{"formula": "amorphous SiOCN with 11% H (modelled as Si40O40N18C10H14)", "case": "one NO molecule", "xc": "PBE0-D3(BJ) on r2SCAN+rVV10 geometries", "remark": "not checked against measurements; the glass is a bond-switching model; the search can miss sites where the gas takes an electron or reacts", "dissolution energy at the most favourable site (referenced to the free gas, negative for binding, 5-cell median) [eV]": -0.31}
{"formula": "non-crystalline SiO2", "case": "one NH3 molecule", "xc": "r2SCAN on r2SCAN+rVV10 geometries", "remark": "not checked against measurements; a learned potential made the glass", "dissolution energy at the most favourable site (referenced to the free gas, negative for binding, 5-cell median) [eV]": -0.52}